First-principles data

monoclinic Fe2Ni3Pd2 (space group C2/m, #12) / DFT-r2SCAN / enthalpy of formation: 0.0 eV per atom